First-principles data

According to r2SCAN+D3(BJ), the orthorhombic ordered Mg0.6Zn0.4 (100) surface (Immm, #71) (6.6 Å thick layer) (remark: doubtful) has a mean density of states in a window of roughly ±0.2 eV centred on E_F of 0.423 states/eV per atom.